DFT results

r2SCAN gives the (1 0 2) facet of VAgF6 [P42/mcm, No. 132] (terminated by F over F and F) a half the trace of the surface stress tensor (tensile positive) of 0.5 N/m.
HSE06 on a learned potential's paths gives Ga vacancy (V_Ga) diffusion in NbGaO4 [C2/m, No. 12] (ion charge: 3, path: the easiest) a barrier height for migration of 1.48 eV.
r2SCAN predicts that the (1 1 0) facet of Mn4CrV3 [P4/mmm, No. 123] (terminated by Mn4CrV3 over Mn4CrV3) has an outward shift δz of outer V atoms with respect to mid-slab of 0.08 Å, an outward shift δz of outer Cr atoms with respect to mid-slab of -0.05 Å and an outward shift δz of outer Mn atoms with respect to mid-slab of -0.08 Å.
r2SCAN predicts that the (1 1 2) facet of Pd2CaP2 [I4/mmm, No. 139] (terminated by P over CaPd2) has an E_vac − EF of 4.0 eV.
r2SCAN+rVV10 gives the (0 0 1) facet of V8MgO20 [Pm, No. 6] (terminated by O over O, O and V) an E_vac − EF of 6.7 eV.
r2SCAN gives the (1 0 1) facet of Fe2YSi2 [I4/mmm, No. 139] (terminated by a half layer of Y over Fe) a surface energy γ of 2.0 J m-2.
DD-RSH-CAM predicts that Mo in an interstitial position (Mo_i) in cubic Dy2O3 (remark: further charges may be stable) has a full width at half maximum of the emission band at 300 K for hole capture at charge +2 of 0.65 eV.
r2SCAN gives Al/Si site exchange in AlCo2Si2 [P-3m1, No. 164] (charge: 0) a close anti-site pair energy of -0.04 eV.
r2SCAN+U on a learned potential's paths predicts that Al_i diffusion in WAlO4 [C2/m, No. 12] (ion charge: 3, path: the easiest) has a barrier height for migration of 0.54 eV.
r2SCAN with HSE06 band edges gives Sn vacancy in half-Heusler ScAuSn [F-43m] an acceptor ionization energy (0/1-) of 0.10 eV and an E_CBM - E(0/1-) of 0.21 eV.
HSE06 predicts that the Si self-interstitial (Si_i) in chalcopyrite MgSiAs2 [I-42d, No. 122] (remark: further charges may be stable) has an E(2+/0) - E_VBM of 0.62 eV and an E_CBM - E(2+/0) of 1.18 eV.
r2SCAN with HSE06 band edges predicts that a Mg-for-Er substitution (MgEr) in ErNaS2 [R-3m, No. 166] (in the growth environment that most promotes this defect) has a defect formation energy E^f for a mid-gap Fermi level of -0.13 eV.
r2SCAN+rVV10 gives the (110) surface of Ba3Se4I2 [C2/c] (ending in I over Se) a surface energy γ of 0.6 J m-2.
r2SCAN gives the (101) surface of LaMgPtGe2 [I-4m2] (ending in La over Pt) an E_vac − EF of 2.2 eV.
r2SCAN predicts that a self-trapped hole (STH) in UCaBa2O6 [C2/m, No. 12] has an E_trap of 0.39 eV, an Et − Ev of 1.02 eV and a distortion energy E_dist of 0.63 eV.
r2SCAN predicts that the (1 1 1) facet of colusite Cu13Ge3MoS16 (terminated by Mo over 16 S) has an E_vac − EF of 5.8 eV.